Simulation summary

Within ωB97X-D3(BJ), gaseous O2 (name: oxygen) is found to have a d(O–O) of 1.197 Å. Within r2SCAN, the O–O interstitial–interstitial complex in copper (Cu) (Fm$\bar{3}$m) (108-site supercell) is found to have a pair separation r(O–O) for the most stable structure identified of 2.54 Å. Within r2SCAN, the pair of off-center substitutional O atoms on Ni sites in nickel monoaluminide (NiAl) (Pm$\bar{3}$m) (CsCl type structure, 108-site supercell) (remark: the two sharing one site, which wasn't tried, may be lower) is found to have a pair separation r(O–O) for the most stable structure identified of 2.64 Å. Within r2SCAN, the O-O pair (interstitial O) in CuAl2 (I4/mcm) (θ phase structure, 96-site supercell) is found to have a pair separation r(O–O) for the most stable structure identified of 2.59 Å. Within r2SCAN, the O–O interstitial–interstitial complex in ruthenium aluminide (RuAl) (Pm$\bar{3}$m) (CsCl type structure, 108-site supercell) is found to have a pair separation r(O–O) for the most stable structure identified of 2.83 Å.